First-principles data

NiCo2RhO6 in R3, no. 146 by r²SCAN+U -> enthalpy of formation -1.09 eV/atom
Rb2CoPdO4 in Amm2, no. 38 by r²SCAN+U -> net magnetization 0.00 μB/atom